RbLiH2Cl4 in I222 was studied in PBEsol, where its lattice constant a equals 5.655 Å, its lattice constant b equals 7.548 Å, its lattice constant c equals 8.362 Å, its density equals 2.198 g/cm³, its mean distance to the nearest neighbour equals 1.887 Å and its mean distance from Cl to its nearest neighbour equals 1.564 Å.
YLaNa2Se4 in P2/m was studied in r2SCAN, where its lattice constant a equals 7.348 Å, its lattice constant b equals 4.250 Å and its lattice constant c equals 7.368 Å.